Task: estimate the r2SCAN result for substitutional Sc at the Σ5(310)[001] symmetric tilt grain boundary in fcc Cu (0.20 nm² of boundary per Sc atom, tensile test along the boundary normal at T = 0 K, in-plane lattice constants held fixed, 40-site bicrystal, shortest in-plane dimension 3.6 Å, boundary separation 12 Å, zero strain at the length of the solute-free bicrystal).
Answer: maximally elongated Cu–Cu bond length, 0% strain 2.45 Å and largest void radius r_void to the nearest atomic center at ε = 0% 2.0 Å